Computed values

ωB97M-V/SMD//B3LYP-D4 gives the fifth transition state in the aqueous cleavage of the B-N bond of B(NH2)2-NHB(NH2)2 (a cluster model of boron nitride) by HF with H3O⁺ (3 further explicit waters, etchant at 1 mol/L, its parts already together, associative path; at this point: B-N breaks) a Wiberg bond order between the central B and the leaving N of 0.13, an IAO charge on the central B atom of 0.95 e and a q_IAO(leaving N) of -0.81 e.